Calculated properties

Compound  Space group  System  Theory  Remark  Result  lab value
Ga1 Pr3 Te2  C2/m, No. 12  temperature: 300, mass of: Ga, mass: 200.0  Boltzmann equation in r2SCAN+rVV10, with Ga's mass set to 200  without scattering by electrons; metallic, and in good metals electrons carry most of the heat; the lattice part leaves out scattering by electrons, so may be too high  b-direction κph at 300 K from the Peierls–Boltzmann equation at the r²SCAN level, with one element assigned a different atomic mass 7.77 W m-1 K-1; lattice thermal conductivity along the c axis at 300 K (BTE, r2SCAN, one element's mass modified) 9.70 W m-1 K-1  -
Ge1 P3 Rh6 Sc1  P-6, No. 174  -  r2SCAN  -  ΔEf -0.91 eV atom⁻¹  -
Ga2GeO5  Pnnm  -  r2SCAN+rVV10  -  theoretical density 4.98 g cm⁻³; energy relative to the most stable decomposition products 37 meV atom⁻¹; cohesive energy per atom 5.06 eV atom⁻¹  density = 4.98 g/cm³
double perovskite Ba2ScTaO6  Fm-3m  -  r2SCAN  -  r2SCAN electronic dielectric constant 4.55  -
Rb2Cr2O7  C2/c  -  r2SCAN  -  theoretical density 3.29 g cm⁻³; energy relative to the most stable decomposition products -30 meV atom⁻¹; cohesive energy per atom 4.61 eV atom⁻¹  Rb2Cr2O7 (triclinic, P-1): density = 3.125 g/cm³
TaMo4  I4/m  (301) surface  r2SCAN  -  specific surface energy 3.34 J/m^2  -
B1 Er5 S4  I4/m, No. 87  -  isotropic Eliashberg theory in r2SCAN  -  superconducting critical temperature Tc from the isotropic Eliashberg equations 0.0 K  -
CuNiF6  R-3  -  r2SCAN  -  average volume per atom 10.8 Å^3/atom  -
Na1 Ni3 O6  C2/m, No. 12  (001) face  r2SCAN  may be polar  specific surface energy 0.75 J/m^2  -
Cr1 Nb1 O4  I41md, No. 109  -  r2SCAN+U  -  theoretical density 5.30 g cm⁻³; energy relative to the most stable decomposition products 8 meV atom⁻¹  -
Au2 Y5  C2/c, No. 15  -  r2SCAN  -  shear modulus G 24 GPa; Young modulus 64 GPa  -
TlSe-type TlInS2  -  -  r2SCAN+rVV10  -  net magnetic moment μ 0.00 Bohr magnetons per atom  -
Cu1 Ga1 S1 Se1  I212121, No. 24  -  r2SCAN  -  shear modulus G 35 GPa; Young modulus 92 GPa  -
O6 Pb4 Ti1  Cc, No. 9  (111) face  r2SCAN  -  specific surface energy 0.24 J/m^2  -
CrVO4-type VPO4  Cmcm, No. 63  -  r2SCAN+U  -  Λ50 (r2SCAN+U phonon BTE, 600 K) 18.3 nm; relative weight of four-phonon processes in the scattering of heat-conducting phonons at 600 K (r2SCAN+U Boltzmann transport) 7.0 %  -
Ca3 O8 Ta2  I41/a, No. 88  (100) face  r2SCAN  -  specific surface energy 0.92 J/m^2  -